Computed values

[GGA-PBEsol] Mg-doped polar orthorhombic (Pca2_1) ZrO₂ with Mg on 3.12% of cation sites, compensating vacancies on 1.56% and uncompensated vacancies on 3.12% of the O sites, stress-free, one quasi-random Zr31MgO61 cell, uniform polarization reversal with the polar and spacer layers swapping roles (remark: not checked against measurements): transition-state energy for polarization switching, relative to the initial polar state = 37.5 meV per formula unit, energy offset of the reversed-polarization state from the starting state, without dopant migration = 28.5 meV per formula unit, switched charge density along c divided by two (Ps) = 48.1 μC/cm2